DFT results

Sc2Sb2S3Te3 (R-3m) was studied in TM (remark: doubtful: it includes the strain energy of another functional's geometry), where its E_f equals -0.98 eV per atom.
Within PBEsol, MgSe (magnesium selenide) (R3m) (remark: without LO-TO splitting) is found to have an ω_max(Γ) of 308 cm-1.